DFT results

CaSn [Cmcm, #63] | PBEsol (remark: doubtful) | Fermi velocity averaged over the Fermi surface 3.859 10⁵ m/s
L12 Ag₃In, ε_biax = -1.5% in the (001) plane, all other strains zero | PBEsol+D3(BJ) | Fermi velocity averaged over the Fermi surface 12.76 10⁵ m/s | average in-plane normal stress (+ tensile, − compressive) -4.155 GPa